Calculated properties

Formula, Space group, Method, Result
Tl2AgHg2Br8, C2/m, r2SCAN+rVV10, field gradient Vzz (Ag) 3.49 ×10²¹ V/m²; field gradient's asymmetry (Ag) 0.25; field gradient Vzz (Hg) -49.1 ×10²¹ V/m²; field gradient's asymmetry (Hg) 0.21
Ra₃IrO₆, "C2/m, monoclinic", r2SCAN, field gradient Vzz (Ir) -2.10 ×10²¹ V/m²; field gradient's asymmetry (Ir) 0.19; quadrupole coupling size (Ir) 41.4 MHz; highest NQR line (Ir) 20.8 MHz
Ba₂CuAu₆Ge, "R-3m, rhombohedral", r2SCAN, field gradient Vzz (Au) -27.2 ×10²¹ V/m²; field gradient's asymmetry (Au) 0.21; quadrupole coupling size (Au) 360 MHz; highest NQR line (Au) 181 MHz
MoNiPdPt, P4mm, r2SCAN, field gradient Vzz (Pt) 2.35 ×10²¹ V/m²; field gradient's asymmetry (Pt) 0.00
BaPt₂Si₂, "C2/m, monoclinic", r2SCAN, field gradient Vzz (Pt) 24.5 ×10²¹ V/m²; field gradient's asymmetry (Pt) 0.66
PdIrTe₄, "P2/m, monoclinic", r2SCAN+rVV10, field gradient Vzz (Ir) 9.55 ×10²¹ V/m²; field gradient's asymmetry (Ir) 0.17
Y₂AuAl, "Amm2, orthorhombic", r2SCAN, field gradient Vzz (Au) 32.5 ×10²¹ V/m²; field gradient's asymmetry (Au) 0.03; quadrupole coupling size (Au) 430 MHz; highest NQR line (Au) 215 MHz
Pt₂AgB, "R-3m, rhombohedral", r2SCAN, field gradient Vzz (Pt) -3.86 ×10²¹ V/m²; field gradient's asymmetry (Pt) 0.00
LaYPt₄, "F-43m, cubic", r2SCAN, field gradient Vzz (Pt) -23.5 ×10²¹ V/m²; field gradient's asymmetry (Pt) 0.00
Pt₄Sn, "I4/m, tetragonal", r2SCAN, field gradient Vzz (Pt) 7.88 ×10²¹ V/m²; field gradient's asymmetry (Pt) 0.94
AgAuF₃, "P2₁/c, monoclinic", r2SCAN, field gradient Vzz (Au) -7.45 ×10²¹ V/m²; field gradient's asymmetry (Au) 0.66; quadrupole coupling size (Au) 98.5 MHz; highest NQR line (Au) 52.8 MHz
CaIrAs, "I4₁md, tetragonal", r2SCAN, field gradient Vzz (Ir) -20.4 ×10²¹ V/m²; field gradient's asymmetry (Ir) 0.82
K₂NiBr₂Cl₂, "Fmmm, orthorhombic", r2SCAN+U+rVV10, field gradient Vzz (K) 0.46 ×10²¹ V/m²; field gradient's asymmetry (K) 0.24; quadrupole coupling size (K) 0.667 MHz; highest NQR line (K) 0.336 MHz; field gradient Vzz (Ni) 20.5 ×10²¹ V/m²; field gradient's asymmetry (Ni) 0.15
Ba₂Pt, "P-3m1, trigonal", r2SCAN+rVV10, field gradient Vzz (Ba) -0.06 ×10²¹ V/m²; quadrupole coupling size (Ba) 0.327 MHz; highest NQR line (Ba) 0.163 MHz; field gradient Vzz (Pt) -1.67 ×10²¹ V/m²; field gradient's asymmetry (Pt) 0.00
Ca₃PtSn₃, "C2/m, monoclinic", r2SCAN, field gradient Vzz (Pt) 18.8 ×10²¹ V/m²; field gradient's asymmetry (Pt) 0.13
CaIrInSn, "C2/m, monoclinic", r2SCAN, field gradient Vzz (Ir) -6.76 ×10²¹ V/m²; field gradient's asymmetry (Ir) 0.77
CsHgNbCl₆, "P312, trigonal", r2SCAN+rVV10, field gradient Vzz (Hg) 3.38 ×10²¹ V/m²; field gradient's asymmetry (Hg) 0.00
NaLi₃U₂S₆, "C2/m, monoclinic", r2SCAN, field gradient Vzz (Na) -0.21 ×10²¹ V/m²; field gradient's asymmetry (Na) 0.97; quadrupole coupling size (Na) 0.517 MHz; highest NQR line (Na) 0.297 MHz
BaAu₂InSe₄, "I222, orthorhombic", r2SCAN+rVV10, field gradient Vzz (Au) -22.9 ×10²¹ V/m²; field gradient's asymmetry (Au) 0.10
CaIrZnIn, "Cmc2₁, orthorhombic", r2SCAN, field gradient Vzz (Ir) -6.40 ×10²¹ V/m²; field gradient's asymmetry (Ir) 0.86
Ba₆Au₂TlI₃, "C2/m, monoclinic", r2SCAN+rVV10, field gradient Vzz (Au) -5.90 ×10²¹ V/m²; field gradient's asymmetry (Au) 0.72; quadrupole coupling size (Au) 78.1 MHz; highest NQR line (Au) 42.3 MHz
HgC4N2H4Br2, C2/m, r2SCAN+rVV10, field gradient Vzz (Hg) 7.13 ×10²¹ V/m²; field gradient's asymmetry (Hg) 0.29; quadrupole coupling size (Hg) 66.7 MHz; highest NQR line (Hg) 33.8 MHz; field gradient Vzz (C) 3.51 ×10²¹ V/m²
NbCoAuZn, P4mm, r2SCAN, field gradient Vzz (Co) 0.59 ×10²¹ V/m²
Ba₄Pt₂Au, "I-42d, tetragonal", r2SCAN, field gradient Vzz (Pt) -11.8 ×10²¹ V/m²; field gradient's asymmetry (Pt) 0.51